First-principles data

crystal  space group  system  functional  remark  result
YLuGe2O7  C2  -  r2SCAN  -  electron effective mass 0.43 electron masses
BNbO4  F-43m  -1% biaxial strain in the (001) plane  TASK  -  calculated band gap 5.41 eV
Hf4RhZn  P4/mmm  -  r2SCAN  -  volume 19.1 Å³ per atom
Pt5Au4  I4/mmm  -  r2SCAN  -  formation energy 0.05 eV per atom
vanadium diantimonide  I4/mcm  -  r²SCAN+rVV10  -  density of states within about 0.2 eV of the Fermi level 0.704 states/eV per atom
V6CuAu  Pm-3  -  r2SCAN  doubtful  magnetic moment 0.35 μB per atom
NaTiFeBiO6  R3  -  HSE06  -  magnetic moment 0.40 μB per atom
Ga2TaAsO8  Cmmm  -2.4% biaxial strain in the (010) plane  LDA  -  volume 9.7 Å³ per atom
NbPt2Al  P4/mmm  -  r²SCAN+rVV10  -  density of states within about 0.2 eV of the Fermi level 0.609 states/eV per atom; mean Fermi velocity 4.364 10⁵ m/s; Drude plasma energy (mean over directions) 5.812 eV; Drude plasma energy (in the basal plane) 6.157 eV; Drude plasma energy (along c) 5.052 eV; resistivity times mean free path, ρλ (mean over directions) 9.235 10⁻¹⁶ Ω m²
Cu2CdSnSe3Te  Cm  -0.5% biaxial strain in the (010) plane  PBEsol  -  lowest optical phonon at the zone centre (negative if imaginary) 43.33 cm⁻¹
BeZnSTe  R3m  uniaxial strain ε = -0.8% along [0001]  PBEsol  -  energy relative to the unstrained cell 0.588 meV/atom; uniaxial stress, positive in tension -0.976 GPa
Tl2LiAgThO4  Cm  -  PBEsol0+SOC  without LO-TO splitting  highest zone-center phonon 669 cm⁻¹
NbRhCo2  P4/mmm  -  LDA  -  density of states within about 0.2 eV of the Fermi level 0.847 states/eV per atom; mean Fermi velocity 3.231 10⁵ m/s; shear modulus (Hill average) 155.9 GPa; Young's modulus (Hill average) 395.8 GPa; elastic constant C11 441.5 GPa; elastic constant C12 223.2 GPa
GeSbSe3  R-3  -  SevenNet-0+D3(BJ) (machine-learned potential)  -  shear modulus (Hill average) 9.76 GPa; Young's modulus (Hill average) 25.48 GPa; elastic constant C11 53.16 GPa; elastic constant C12 24.50 GPa; elastic constant C13 14.40 GPa; elastic constant C33 18.76 GPa
CsHF  C2/m  -1.5% uniaxial strain along [100]  r2SCAN  without LO-TO splitting  highest zone-center phonon 4236 cm⁻¹
AuInTe2  P1  (001) in-plane biaxial strain of +1.6%  MS0  -  mean in-plane stress, positive in tension 0.706 GPa
Ba5Sb2OSe  P4/mmm  -  r2SCAN  -  formation energy -1.87 eV per atom
ruthenium  R-3m  -  TPSS  -  density of states within about 0.2 eV of the Fermi level 0.890 states/eV per atom; mean Fermi velocity 5.336 10⁵ m/s
Sc2TiInO  P4/mmm  -  SevenNet-0 (machine-learned potential)  doubtful: it relaxed to a cell whose proportions differ from the given one's by over 8%  volume 17.0 Å³ per atom
TiCu5  Cmmm  -  MACE-MPA-0 (machine-learned potential)  -  lowest optical phonon at the zone centre (negative if imaginary) 127.3 cm⁻¹
Sc3Ag2  P-3m1  -  mBEEF  -  density of states within about 0.2 eV of the Fermi level 0.952 states/eV per atom
In2SbPS6  Pmn21  -  r2SCAN  doubtful  mean electronic relative permittivity 7.460; long-wavelength refractive index (mean over directions) 2.731
BaInP  P3m1  -  LDA  -  calculated smallest direct gap 0.870 eV
Zr3Rh2Cu  P4/mmm  -  LDA (VWN)  -  density of states within about 0.4 eV of the Fermi level 0.877 states/eV per atom
Al2CO  I-42d  -  r2SCAN  -  calculated band gap 2.30 eV
K2BaMgP2  P-4m2  -  HSE06  -  calculated smallest direct gap 1.450 eV
Mn3Pd2  P4/mmm  -  PET-OMat-S (machine-learned potential)  not the ground state  lowest optical phonon at the zone centre (negative if imaginary) 54.84 cm⁻¹
SrCaAuSb  F-43m  uniaxial strain ε = +1.5% along [100]  DD-r²SCANH  -  calculated smallest direct gap 0.898 eV
AgCuCdSnSe4  I-4  -  HSE06  -  calculated band gap 0.59 eV
MgLu2HfO6  R-3  -  PET-OMAD-S+D3(BJ) (machine-learned potential)  -  elastic constant C44 77.86 GPa; Poisson's ratio (Hill average) 0.254; longitudinal speed of sound in a polycrystal 5.573 km/s; transverse speed of sound in a polycrystal 3.199 km/s; elastic Debye temperature 457.8 K
barium nickelate  P63mc  under uniaxial strain of +2.4% in the [1-100] direction, other dimensions fixed  HSE06  doubtful: the cells may differ in a second way, such as a distortion that only some of them made, so their differences needn't come from the stated change  calculated smallest direct gap 3.164 eV
AlGaN2  P4/mmm  1 + 1 superlattice  PET-OMAD-S+D3(BJ) (machine-learned potential)  -  mean lattice thermal conductivity at 300 K 30.28 W/(m K); lattice thermal conductivity across the c axis at 300 K 33.29 W/(m K); lattice thermal conductivity along the c axis at 300 K 24.27 W/(m K); mean lattice thermal conductivity at 300 K with a single isotope of each element 30.52 W/(m K)